Computed values

one-shot HSE06 on r2SCAN+rVV10 orbitals and geometries gives a free-standing (101) film of 5 cation layers cut from tetragonal (P42/nmc) Hf0.5Zr0.5O2 (indexed on a 3.6 × 3.6 × 5.2 Å cell, Hf and Zr in alternate planes, with 1 × (3 O replaced by 2 N) on each face per 45 Å² cell) (remark: not checked against measurements; it may have no barrier to the lower form; only metastable; the k-mesh can miss a band edge) an electron affinity (E_vac − E_C), higher-E_vac face of 2.12 eV and an electron affinity of the surface with the lower vacuum level of 1.76 eV.